Simulation summary

Mg3Ga (space group I4/mmm) by DFT (r2SCAN) -> unscreened plasma energy of free electrons 7.96 eV, least unscreened plasma energy over polarisations 7.83 eV, lowest plasmon 12.11 eV, plasmonic quality −ε1/ε2 at 633 nm 1.8, sunlight absorbed by an opaque piece 16 %, daylight through a 10 nm film 17 %
Mg2Pt3Sn2 (space group R3m) by DFT (r2SCAN) -> unscreened plasma energy of free electrons 5.30 eV, least unscreened plasma energy over polarisations 4.74 eV, lowest plasmon 15.42 eV, plasmonic quality −ε1/ε2 at 633 nm 0.55, sunlight absorbed by an opaque piece 37 %, daylight through a 10 nm film 38 %